First-principles data

InAlO<sub>3</sub> (R3c), -1% biaxial strain in the (10-10) plane; mTASK; theoretical energy band gap 4.15 eV
VSnNbS<sub>6</sub> (Cm); r2SCAN+D3(BJ); theoretical energy band gap 0.00 eV
Ni2B (P63/mmc); HSE06 hybrid DFT; theoretical energy band gap 0.00 eV [experiment: Ni2B (I4/mcm): band gap = 0 eV (metallic, no gap)]
Sr2CoAl2O6 (C2/m); PBEsol+SOC; theoretical energy band gap 0.37 eV
Na<sub>3</sub>Ba<sub>2</sub>SrAsSb<sub>2</sub> (Amm2); DFT-LDA; theoretical energy band gap 0.72 eV
Ti<sub>3</sub>GaC (Pm-3m); LDA (VWN); theoretical energy band gap 0.00 eV
C₈H₁₉AlCl₂N₂ (#4); DD-RSH-CAM+SOC; theoretical energy band gap 7.78 eV
NaBiAg2Cl6 (R3), at 6 GPa; GW (G₀W₀@HSE06); theoretical energy band gap 5.04 eV
NpIr<sub>2</sub>Ge<sub>2</sub> (I4/mmm); HSE06 hybrid DFT; theoretical energy band gap 0.00 eV
CoAu<sub>4</sub>Ni<sub>2</sub>Cu (P4mm); optPBE-vdW; theoretical energy band gap 0.00 eV
ilmenite NiTiO<sub>3</sub>, at 8 GPa; r2SCANh; theoretical energy band gap 3.39 eV
CaCdCu<sub>4</sub>O<sub>6</sub> (Pmm2), +1% biaxial strain in the (001) plane, other dimensions held; vdW-DF3-opt1; theoretical energy band gap 0.00 eV
wurtzite MgTe; WC; theoretical energy band gap 2.38 eV [experiment: band gap = 3.49 eV (β, wurtzite, direct)]
Rb<sub>2</sub>MoOCl<sub>5</sub> (I4mm), +2% biaxial strain in the (110) plane, other dimensions held; HSE06 hybrid DFT; theoretical energy band gap 2.71 eV
PbSnMgTe<sub>3</sub> (Imm2), +3% biaxial strain in the (100) plane; GW (G₀W₀@HSE06); theoretical energy band gap 0.46 eV
Cu6In2SnSb (Pmm2), on the lattice of Ni6In2SnSb; r2SCAN meta-GGA; theoretical energy band gap 0.00 eV